DFT results

a-SiO2 slab with 4.1 surface OH per nm², pyrrole adsorbed, 1.45 nm² periodic slab model; HSE06-D3(BJ)//r²SCAN+rVV10 (remark: not checked against measurements; one patch of a glass that a learned potential made; the reference surface relaxed to a lower form; the slab has a lower form); adsorption energy of the intact molecule, negative when bound -0.96 eV
amorphous Si3N4 surface with 4.3 NH2 nm⁻² and 4.3 NH nm⁻², MoCl5 adsorbed on a full inhibitor layer of methanesulfonic acid (bound by MeSO3H + NH2* → CH3SO3* + NH3; 3.4 per nm²), less one molecule per cell,, 1.16 nm² periodic slab model; HSE06-D3(BJ)//r²SCAN+rVV10 (remark: not checked against measurements; one patch of a glass that a learned potential made; the slab has a lower form); adsorption energy of the intact molecule, negative when bound -1.19 eV